[rev-vdW-DF2] COS adsorbed on Ru(0001) bearing a monolayer H overlayer in fcc hollows, coverage 0.99 per nm², reacted: CHSO (with H from the surface, on Ru) (remark: not checked against measurements; other products may be lower): reactive adsorption energy from the gas (negative if exothermic) = -0.72 eV
[rev-vdW-DF2] NiCp2 adsorbed on bare TiN(100), coverage 0.86 per nm², reacted: split into NiC5H5 (on N) and C5H5 (on Ti), 5 Ni-C bonds opened (remark: the same calculation in r2SCAN+rVV10 missed its lab check; other products may be lower): reactive adsorption energy from the gas (negative if exothermic) = -2.35 eV
[RPBE-D3//r²SCAN+rVV10] ClF₃ on dried a-SiO₂, free OH density 1.4 × 10¹⁴ cm⁻², with strained, exposed Si, coverage 0.69 per nm², reacted: split into OFCl (with O from the surface, unbound) and 2 × F (on Si), 2 Cl-F bonds opened (remark: the same calculation in r2SCAN+rVV10 missed its lab check; one small patch, and a learned potential made the glass; the surface is metastable, as it has a lower form; other products may be lower): reactive adsorption energy from the gas (negative if exothermic) = -4.35 eV
[RPBE] Mo(110) with adsorbed Cl₂ and no other surface species or termination layer, coverage 0.89 per nm², reacted: split into 2 × Cl (on Mo), 1 Cl-Cl bond opened (remark: the same calculation in r2SCAN+rVV10 missed its lab check): reactive adsorption energy from the gas (negative if exothermic) = -5.19 eV
[rev-vdW-DF2] W(110) with adsorbed HfBr₄ and no other surface species or termination layer, coverage 0.88 per nm², reacted: split into HfBr2 (on W) and 2 × Br (on W), 2 Br-Hf bonds opened (remark: the same calculation in r2SCAN+rVV10 missed its lab check; other products may be lower): reactive adsorption energy from the gas (negative if exothermic) = -3.49 eV
[rev-vdW-DF2//r²SCAN+rVV10] adsorption structure of CH₄ on bare, non-hydroxylated β-Si₃N₄(0001), coverage 0.67 per nm², reacted: split into CH3 (on Si) and H (on N), 1 C-H bond opened (remark: not checked against measurements; the surface is metastable, as it has a lower form; other products may be lower): reactive adsorption energy from the gas (negative if exothermic) = -1.74 eV
[ωB97M-V//r²SCAN+rVV10] XeF₂ adsorbed at the bare (110) facet of InP, coverage 0.68 per nm², reacted: split into Xe (unbound), F (on P) and F (on In), 2 Xe-F bonds opened (remark: the same calculation in r2SCAN+rVV10 missed its lab check; other products may be lower): reactive adsorption energy from the gas (negative if exothermic) = -5.50 eV
[rev-vdW-DF2//r²SCAN+rVV10] MoCl₅ adsorbate on a bare m-HfO₂(1̄11) slab, coverage 0.76 per nm², reacted: split into MoCl4 (on Hf and O) and Cl (on Hf), 1 Mo-Cl bond opened (remark: not checked against measurements; other products may be lower): reactive adsorption energy from the gas (negative if exothermic) = -4.08 eV
[HSE06-D3//r²SCAN+rVV10] WCl₆/anatase-TiO₂(101), clean surface, coverage 0.86 per nm², reacted: split into WCl5 (on O and Ti) and Cl (on Ti), 1 W-Cl bond opened (remark: not checked against measurements; other products may be lower): reactive adsorption energy from the gas (negative if exothermic) = -2.23 eV
[ωB97M-V//r²SCAN+rVV10] HCOOH precursor or reactant on an unpassivated α-Al₂O₃(0001) surface, coverage 0.73 per nm², reacted: split into CHO2 (on Al) and H (on O), 1 O-H bond opened (remark: other products may be lower): reactive adsorption energy from the gas (negative if exothermic) = -2.30 eV
[vdW-DF2] trisilylamine adsorbed on bare Co(0001), coverage 1.19 per nm², reacted: split into Si3NH8 (on Co) and H (on Co), 1 Si-H bond opened (remark: the same calculation in r2SCAN+rVV10 missed its lab check; other products may be lower): reactive adsorption energy from the gas (negative if exothermic) = -0.88 eV
[rev-vdW-DF2//r²SCAN+rVV10] acetylacetone (enol) adsorbed on bare rutile SnO2(110), coverage 0.78 per nm², reacted: split into C5H7O2 (on Sn) and H (on O), 1 O-H bond opened (remark: depends on the slab's thickness; other products may be lower): reactive adsorption energy from the gas (negative if exothermic) = -2.56 eV
[optB88-vdW] InMe3 adsorbed on bare C54-TiSi2(001), coverage 0.64 per nm², reacted: split into InC2H6 (on Si and Ti) and CH3 (on Si), 1 In-C bond opened (remark: not checked against measurements; the thin slab distorts; the surface is metastable, as it has a lower form; other products may be lower): reactive adsorption energy from the gas (negative if exothermic) = -2.34 eV
[RPBE-D3//r²SCAN+rVV10] SiH(NMe2)3 adsorbed on bare AlN(10-10), coverage 1.08 per nm², reacted: split into SiC4H13N2 (on Al and N) and C2H6N (on Al), 1 Si-N bond opened (remark: not checked against measurements; other products may be lower): reactive adsorption energy from the gas (negative if exothermic) = -3.86 eV
[rev-vdW-DF2] Si(nPr)Cl3 adsorbed on bare θ-TaN(0001), ending in Ta, coverage 1.12 per nm², reacted: split into SiC3H7 (on Ta) and 3 × Cl (on Ta), 3 Si-Cl bonds opened (remark: the same calculation in r2SCAN+rVV10 missed its lab check; the surface is metastable, as it has a lower form; other products may be lower): reactive adsorption energy from the gas (negative if exothermic) = -6.87 eV
[vdW-DF2] Rh(111) with adsorbed O₃ and no other surface species or termination layer, coverage 1.01 per nm², reacted: split into O (on Rh) and O2 (on Rh), 1 O-O bond opened (remark: the same calculation in r2SCAN+rVV10 missed its lab check; other products may be lower): reactive adsorption energy from the gas (negative if exothermic) = -4.99 eV
[r²SCAN+rVV10] TiBr₄ on clean CoSi₂(111) with a Si-Co-Si trilayer termination, coverage 0.91 per nm², reacted: split into TiBr3 (on Co and Si) and Br (on Co and Si), 1 Br-Ti bond opened (remark: not checked against measurements; other products may be lower): reactive adsorption energy from the gas (negative if exothermic) = -1.85 eV
[rev-vdW-DF2//r²SCAN+rVV10] C₂H₄ on Si₀.₅Ge₀.₅(100)-(2×1):Cl, one Cl on every dimer atom, coverage 0.82 per nm², reacted: 1 of its C on 1 Ge, 1 of its C on 1 Si, inserted into a surface bond, and in the surface 1 Ge-Si bond opened (remark: not checked against measurements; one random arrangement of the alloy; other products may be lower): reactive adsorption energy from the gas (negative if exothermic) = -0.57 eV
[vdW-DF2] Ni(EtCp)2 adsorbed on bare Cu(111), coverage 0.67 per nm², reacted: split into NiC7H9 (on Cu) and C7H9 (on Cu), 5 Ni-C bonds opened (remark: the same calculation in r2SCAN+rVV10 missed its lab check; other products may be lower): reactive adsorption energy from the gas (negative if exothermic) = -1.38 eV
[rev-vdW-DF2] SF₆ adsorbed at the bare (110) facet of NiAl, coverage 1.08 per nm², reacted: split into SF3 (on Ni) and 3 × F (on Al), 3 S-F bonds opened (remark: the same calculation in r2SCAN+rVV10 missed its lab check; other products may be lower): reactive adsorption energy from the gas (negative if exothermic) = -4.49 eV
[ωB97M-V//r²SCAN+rVV10] SiH₂Cl₂ adsorbed on Ge(100)-(2×1) with one OH and one H per dimer, all OH on the same side of the row, coverage 0.78 per nm², reacted: split into SiOH2Cl2 (with OH from the surface, unbound) and H (on Ge), 1 Si-H bond opened (remark: not checked against measurements; other products may be lower): reactive adsorption energy from the gas (negative if exothermic) = -1.68 eV
[HSE06-D3//r²SCAN+rVV10] AlMe3 adsorbed on fluorinated wurtzite ZnO(0001), with 5.6 bridging F per nm², coverage 0.92 per nm², reacted: split into AlC2H6 (on F and Zn) and CH3 (on Zn), 1 Al-C bond opened (remark: not checked against measurements; the slab has an unscreened polarization field; counts from the monomer, though the vapour can be largely dimers; other products may be lower): reactive adsorption energy from the gas (negative if exothermic) = -3.12 eV
[ωB97M-V//r²SCAN+rVV10] SiMe3(OH) adsorbed on hydroxylated monoclinic ZrO2(-111), with 4.5 bridging OH per nm², coverage 0.75 per nm², reacted: split into SiC3H9O (on Zr) and H (on O), 1 O-H bond opened (remark: not checked against measurements; other products may be lower): reactive adsorption energy from the gas (negative if exothermic) = -1.74 eV
[ωB97M-V//r²SCAN+rVV10] Mo(C₆H₆)₂ adsorbed at the bare (111) facet of Cu₂O, coverage 0.81 per nm², reacted: split into MoC6H6O (with O from the surface, on O) and C6H6 (on Cu), 6 Mo-C bonds opened (remark: not checked against measurements; other products may be lower): reactive adsorption energy from the gas (negative if exothermic) = -2.14 eV
[r²SCAN+rVV10] C₂H₄ on Si(110) whose top Si atoms each carry one H, coverage 0.80 per nm², reacted: C2H5 (with H from the surface, on Si) (remark: not checked against measurements; other products may be lower): reactive adsorption energy from the gas (negative if exothermic) = -1.57 eV
[ωB97M-V//r²SCAN+rVV10] AlMe2Cl adsorbed on bare rutile GeO2(110), coverage 0.93 per nm², reacted: split into AlCH3Cl (on O) and CH3 (on Ge), 1 Al-C bond opened (remark: not checked against measurements; depends on the slab's thickness; counts from the monomer, though the vapour can be largely dimers; other products may be lower): reactive adsorption energy from the gas (negative if exothermic) = -3.84 eV
[HSE06-D3//r²SCAN+rVV10] H₂O adsorbed on bare tetragonal SrTiO₃(001) with SrO termination, coverage 0.83 per nm², reacted: split into OH (on Sr) and H (on O), 1 O-H bond opened (remark: the real surface's reconstruction is left out; other products may be lower): reactive adsorption energy from the gas (negative if exothermic) = -1.48 eV
[rev-vdW-DF2] PhSH adsorbed on bare RuO2(110), coverage 0.85 per nm², reacted: split into C6H5S (on Ru) and H (on O), 1 S-H bond opened (remark: the same calculation in r2SCAN+rVV10 missed its lab check; other products may be lower): reactive adsorption energy from the gas (negative if exothermic) = -2.83 eV
[rev-vdW-DF2//r²SCAN+rVV10] trimethyl(pyrrolidino)silane adsorbed on bare monoclinic WO3(001), coverage 0.92 per nm², reacted: its Si on 1 O, rearranged, and in the adsorbate 1 Si-C bond opened and 1 C-N bond formed (remark: not checked against measurements; electrons probably enter the slab's conduction band, so it's sensitive to the cell and method; other products may be lower): reactive adsorption energy from the gas (negative if exothermic) = -2.34 eV
[HSE06-D3//r²SCAN+rVV10] adsorbed ClF₃ on bare amorphous InGaZnO₄, coverage 0.86 per nm², reacted: split into F2Cl (on In and O) and F (on Zn), 1 Cl-F bond opened (remark: not checked against measurements; one small patch, and a learned potential made the glass; other products may be lower): reactive adsorption energy from the gas (negative if exothermic) = -2.70 eV